According to DFT (LDA), Mn3FePt4 (P4/mmm) (remark: not the ground state; doubtful: the cell isn't fully relaxed) has a magnetization M of 1.11 μB/atom.
According to DFT-r2SCAN, MoFe2Pt3 (P4/mmm) (-2.4% equibiaxial strain in (001), other strain components zero) has a magnetization M of 1.19 μB/atom.